Computed values

r²SCAN linear response predicts that Rb$_3$V$_2$Cl$_7$ (Cmmm) (transition: Néel) has a paramagnetic Curie temperature θ$_p$ from linear-response theory of -503 K.
r²SCAN+rVV10 gives Tl$_2$Cu$_2$O$_3$ (C2/m) a bulk modulus B$_0$ of 50 GPa.